{"compound": "LiMoO3", "space_group": "Cc", "system": "bands: r2scan, kelvin: 600", "method": "r2SCAN+DMFT on the frontier bands at 600 K, paramagnetic", "paramagnetic bandgap Eg from DMFT in the frontier-band subspace [eV]": 0.0, "long-lived local moment from DMFT on the frontier bands [Bohr magnetons]": 0.50}
{"compound": "ZrMoO4", "space_group": "I41/amd, no. 141", "method": "r2SCAN+DMFT on the frontier bands at 600 K, paramagnetic", "paramagnetic bandgap Eg from DMFT in the frontier-band subspace [eV]": 2.8, "long-lived local moment from DMFT on the frontier bands [Bohr magnetons]": 2}